Calculated properties

- Zr2MoGa (P4/mmm): r²SCAN wavelength (dip in reflectance) 660 nm, reflectance (dip in reflectance) 50 %
- orthorhombic Mg₃Zn₁₃ (Amm2): r²SCAN wavelength (dip in reflectance) 480 nm, reflectance (dip in reflectance) 80 %
- Zr4CSe5 (C2/m): r²SCAN wavelength (dip in reflectance) 740 nm, reflectance (dip in reflectance) 33 %
- orthorhombic B₄OsY (Pbam): r²SCAN wavelength (dip in reflectance) 710 nm, reflectance (dip in reflectance) 37 %
- tetragonal CFeMgRh₂ (P4/mmm): r²SCAN wavelength (dip in reflectance) 570 nm, reflectance (dip in reflectance) 48 %
- tetragonal Cu₂TiZn (P4/mmm): r²SCAN wavelength (dip in reflectance) 570 nm, reflectance (dip in reflectance) 41 %
- monoclinic Au₂Bi₂Ca (P2₁/m): r2SCAN+rVV10 wavelength (dip in reflectance) 490 nm, reflectance (dip in reflectance) 55 %
- Ba2Ca3Al5Si5 (P-6m2): r²SCAN wavelength (dip in reflectance) 720 nm, reflectance (dip in reflectance) 35 %
- hexagonal Al₂HfPt₄Sc (P6̄m2): r²SCAN wavelength (dip in reflectance) 520 nm, reflectance (dip in reflectance) 36 %
- tetragonal CaGe₂Rh₂Sr (P4mm): r²SCAN wavelength (dip in reflectance) 460 nm, reflectance (dip in reflectance) 36 %
- orthorhombic La₅S₄Se (Immm): r2SCAN+rVV10 wavelength (dip in reflectance) 520 nm, reflectance (dip in reflectance) 17 %
- hexagonal C₂GaGeMo₄ (P6̄m2): r²SCAN wavelength (dip in reflectance) 490 nm, reflectance (dip in reflectance) 44 %